AsMnPdPt4 [P4/mmm] by r2SCAN + spin-orbit coupling → magnetic anisotropy constant 0.18 MJ/m³